Computed values

InGaZnO4 (amorphous), Zn atom (neighbours O at 1.94, 2.04 and 2.10 Å; H at 1.66 Å; nearest metal Ga at 3.00 Å; 1.59 Å from the defect) at an O vacancy holding one H (charge -1; as H on metal; the missing O was bonded to 2 In and 2 Zn; nearest metals Zn at 1.6 Å, Zn at 2.2 Å, In at 2.3 Å, In at 2.6 Å and Zn at 3.1 Å); r2SCAN ΔSCF (remark: not checked against measurements; a learned potential made the glass; it may ionize in a larger cell; metals trap two of the electrons, and in HSE06 such forms are almost never as stable as charge +1; includes a lasting rearrangement of the glass; without the cell's charged background, about 0.2 eV higher per unit of positive charge); core-level Zn 2p binding-energy shift (relative to its element's mean in the defect-free film): 0.53 eV